First-principles data

When the band of the Al-O stretch of OH bonded to Al and Hf (mixed with the Hf-O stretch of OH bonded to Al and Hf; Hf-O stretch of OH bonded to Hf and Si; one mode per cell) at the reacting site after the step Hf-O-H* + AlMe3 → Hf-O-AlMe2* + CH4 (earlier: HfCl4 binds at O-H and loses Cl as HCl, then H2O replaces the grafted group's Cl with OH, releasing HCl (three times)) on hydroxylated (101) face of α-cristobalite SiO2 with 4.9 OH nm⁻² present as single silanols (slab model with a cell area of 1.6 nm²) is calculated with rev-vdW-DF2 (remark: such values missed their lab check in r2SCAN+rVV10; the product may have lower forms; less sure, as it couples to atoms that were held), the wave number (harmonic) is 421 cm-1.